{"compound": "Cd2InPN4", "space_group": "Pmn21", "method": "PET-OMat-S (machine-learned potential)", "θD^el [K]": 418.1}